r²SCAN run on La2Pt4In5 (Fmmm) finished: La 5d projected DOS at the Fermi level (states/eV per La atom) = 0.47, La 4f projected DOS at the Fermi level (states/eV per La atom) = 0.076, Pt 5d projected DOS at the Fermi level (states/eV per Pt atom) = 0.19, In 5s projected DOS at the Fermi level (states/eV per In atom) = 0.034, In 5p projected DOS at the Fermi level (states/eV per In atom) = 0.28